Calculated properties

We ran r²SCAN on rhombohedral Sc$_2$GeTe [R3m, #160] and found that its density of states N(E) averaged over approximately E$_F$ ± 0.2 eV is 0.181 states/eV per atom, its average band velocity magnitude at E$_F$ is 3.953 10⁵ m/s, its orientationally averaged unscreened plasma frequency is 1.831 eV, its free-carrier plasma energy in the ab plane is 1.580 eV, its Drude plasma energy ħω_p along the c axis is 2.251 eV and its ⟨ρλ⟩ (orientational average) is 69.60 10⁻¹⁶ Ω m².
We ran GGA-PBEsol on cubic V$_4$MoSc [F-43m, #216] (remark: doubtful: the average over energy may be far from the value at the Fermi level itself, and can even change the other way) and found that its density of states N(E) averaged over approximately E$_F$ ± 0.2 eV is 1.847 states/eV per atom.
We ran r2SCAN+SOC on orthorhombic VTaGe [Fmmm, #69] and found that its density of states N(E) averaged over approximately E$_F$ ± 0.2 eV is 0.730 states/eV per atom.
We ran DFT-LDA on CoPtSe4 [P2/m] (+1.5% uniaxial strain along [010]) and found that its density of states N(E) averaged over approximately E$_F$ ± 0.2 eV is 0.349 states/eV per atom.